Calculated properties

With r²SCAN, we obtain for alpha-boron (+2.25% [112̄0] uniaxial strain, lateral dimensions fixed) a lowest optical phonon at the zone centre (negative if imaginary) of 483.1 cm⁻¹, a mean electronic relative permittivity of 9.004 and a long-wavelength refractive index (mean over directions) of 3.001. As measured, unstrained B (beta-rhombohedral, R-3m) has an electronic permittivity of 8.4 (polycrystal, short-wavelength side of the 21 um absorption band). As measured, unstrained B (phase not stated) has a refractive index of 3.4.